transition-state theory on r2SCAN+rVV10 (no better than guessing on published processes) predicts that the initial uptake of tetrakis(dimethylamido)hafnium after the inhibitor trimethylamine (100 Pa; a full layer wherever it stays) on clean Ru(0001) vs. amorphous HfO2 with 6.7 OH/nm² (under 10 Pa of precursor) (remark: this method missed its lab check on sticking probabilities; first steps on ideal surfaces, not a film's selectivity; one patch of a glass that a learned potential made; this approach missed its lab check on selectivity; uptake on Ru(0001) may be too high) has a log10 of the ratio of the uptake rate on Ru(0001) to that on HfO2 at 150 °C of -15.0, a log10 of the ratio of the uptake rate on Ru(0001) to that on HfO2 at 250 °C of -14.1 and a log10 of the ratio of the uptake rate on Ru(0001) to that on HfO2 at 350 °C of -13.5.